When Cr4TaN5 (space group P-6m2) is calculated with r2SCAN, averaged at 300 K, the average effective mass of holes is 0.39 mₑ.
We ran r2SCAN+rVV10 on BaCuBr3 (space group Cc) and found that its lowest Γ-point optical vibrational wavenumber is 35 cm⁻¹, its maximum zone-center phonon frequency with LO-TO splitting is 241 cm⁻¹ and its mean wavenumber of the polar vibrational modes is 77 cm⁻¹.
We ran the Bethe-Salpeter equation (on r2SCAN's bands) on rock-salt TlCl (space group Fm-3m) and found that its BSE-calculated electron–hole binding energy of the lowest-lying spin-singlet exciton is 0.196 eV and its energy separation from S_1 to the first bright excitonic state is 0.000 meV. In the lab, TlCl (phase not stated) shows an exciton binding energy of 11 meV, or 0.011 eV (free exciton at direct gap).
We ran r2SCAN+rVV10 on CsAuS2 (space group P4/mbm) and found that its ΔE_f is -0.71 eV/atom.
We ran DFT-HSE06 on KNaSO4 (space group P3m1) and found that its computed minimum direct band gap is 7.17 eV.
When KSn2F5 (space group P3) is calculated with DFT-r2SCAN, the magnetization M is 0.00 μB/atom.
When CsYS2 (space group P63/mmc) (temperature: 300) is calculated with Boltzmann equation in r2SCAN, the directionally averaged lattice thermal conductivity κ_L at 300 K from the r2SCAN phonon BTE is 3.81 W m-1 K-1 and the proportion of κ_L due to wave-like phonon tunnelling at 300 K (Boltzmann equation, r2SCAN) is 2 %.
When PdP2O6 (space group Pmna) is calculated with DFT-r2SCAN, the proportion of κ_L due to wave-like phonon tunnelling at 300 K (Boltzmann equation, r2SCAN) is 2 %, the r2SCAN-BTE phonon thermal conductivity at 300 K, maximised over all directions is 21.63 W m-1 K-1, the r2SCAN-BTE orientationally averaged lattice thermal conductivity at 300 K in the isotopically pure limit is 15.24 W m-1 K-1 and the 4ph scattering rate Γ_4ph normalised by the total rate for heat-carrying modes at 300 K (BTE with r2SCAN force constants) is 15 %.
When rhombohedral PbZrO3 (space group R3m) is calculated with DFT-r2SCAN, the max. k_t² is 16.8 %, the maximum longitudinal piezoelectric coefficient d_33 is 33.5 pC/N, the maximum longitudinal piezoelectric stress coefficient is 3.68 C/m2, the maximum longitudinal piezoelectric voltage coefficient is 68.0 mV m/N, the piezoelectric d coefficient for hydrostatic loading is 10.4 pC/N and the largest shear piezoelectric strain constant is 73.0 pC/N.
When RbNbB2O6 (space group Pmn21) is calculated with r2SCAN, of the electrons alone, at long wavelengths, the refractive index n is 1.779 and the refractive index anisotropy (Δn) is 0.047. Experimentally, RbNbB2O6 (phase not stated) has a refractive index of 1.757 (at 589 nm, least principal value).
When ZnNH (space group Pca21) is calculated with DFT-HSE06, the computed minimum direct band gap is 1.95 eV.
When Tl3FeF6 (space group Fm-3m) is calculated with r2SCAN+U, the ΔE_f is -2.22 eV/atom.
We ran DFT-r2SCAN on VO2(ClO2) (space group C2) and found that its static relative permittivity is 78.0.
When Rb2TeO4 (space group Fd-3m) is calculated with DFT-r2SCAN, the mass per unit volume is 4.28 g/cm3, the energy above the lowest-energy combination of other phases is 60 meV atom⁻¹ and the cohesive energy of the solid is 3.62 eV/atom.
When NaScO2 (space group Cmme) is calculated with DFT-HSE06, the computed E_gap is 5.48 eV.
When Pd3CuH2 (space group P-4m2) is calculated with linear response in PBEsol, the EPC constant λ is 0.18.
When BaCaLu2F10 (space group I4/mmm) is calculated with DFT-r2SCAN, the static relative permittivity is 14.3.
When Sc2TcZn (space group Fm-3m) is calculated with DFT-r2SCAN, the ΔE_f is -0.31 eV/atom.
We ran r2SCAN+D4 on CuSc(CN2)2 (space group R-3m) and found that its ΔE_f is -0.48 eV/atom.
We ran optB86b-vdW on Sr2SBr2 (space group P-3m1) and found that its mass per unit volume is 3.78 g/cm3 and its energy above the lowest-energy combination of other phases is 45 meV atom⁻¹.
We ran DFT-HSE06 on TlGeI2Br (space group Pc) and found that its computed minimum direct band gap is 1.43 eV.
When GeBrCl4 (space group P-3) is calculated with r2SCAN+rVV10, the magnetization M is 0.00 μB/atom.
When Zn2Sn4As5 (space group P-3m1) is calculated with r2SCAN+rVV10, the mass per unit volume is 6.64 g/cm3, the energy above the lowest-energy combination of other phases is 101 meV atom⁻¹, the cohesive energy of the solid is 3.06 eV/atom and the total density of states (TDOS) at E_F is 0.32 per eV per atom.
When Ba3Nb2O8 (space group R-3m) is calculated with DFT-r2SCAN, the atomic volume is 21.3 A^3/atom.
We ran DFT-r2SCAN on Na5TaSi2O9 (space group P4mm) and found that its computed E_gap is 3.16 eV.
We ran DFT-r2SCAN on cubic SnP and found that its magnetization M is 0.00 μB/atom.
We ran DFT-HSE06 on anti-Ruddlesden–Popper Ca4As2O (space group I4/mmm) and found that its magnetization M is 0.00 μB/atom.
We ran DFT-r2SCAN on Dy2Cu2As (space group P63/mmc) and found that its mass per unit volume is 8.47 g/cm3, its energy above the lowest-energy combination of other phases is 75 meV atom⁻¹ and its total density of states (TDOS) at E_F is 0.55 per eV per atom.
We ran a switching path (energies and Berry phases in r2SCAN+rVV10) on wurtzite-derived Mg2SbN3 (space group Cmc21) and found that its intrinsic coercive field is 29.7 MV/cm.
When Th2BeSiB2 (space group Imm2) is calculated with DFT-r2SCAN, the atomic volume is 16.4 A^3/atom.
When o-SiP2 (space group Pnma) is calculated with r2SCAN+rVV10, the lowest Γ-point optical vibrational wavenumber is 33 cm⁻¹ and the maximum zone-center phonon frequency with LO-TO splitting is 544 cm⁻¹.
When NaPt4In4 (space group R-3m) is calculated with DFT-r2SCAN, the magnetization M is 0.00 μB/atom.